| compound | system | functional | remark | shortest interfacial H–Mo bond, adsorbate H to surface Mo [Å] | d_H–H of the adsorbed species [Å] |
|---|---|---|---|---|---|
| H2(ad) on a Mo(110) slab preloaded with 2.3 acac ligands per nm² | 1.75 nm² cell, acac: acetylacetonate | rev-vdW-DF2 | the layer has a lower arrangement that the search missed | 1.87 | 0.90 |